First-principles data

Task: estimate the DFT-r2SCAN result for Ta2NbMo3 (space group P4/mmm).
Answer: Im ε$_{inter}$ at ħω = 3 eV 21 and Im ε$_{inter}$ at ħω = 5 eV 19

Task: estimate the DFT-r2SCAN result for LaAg$_{6}$In$_{6}$ (space group Immm, #71).
Answer: Im ε$_{inter}$ at ħω = 3 eV 13 and Im ε$_{inter}$ at ħω = 5 eV 3.7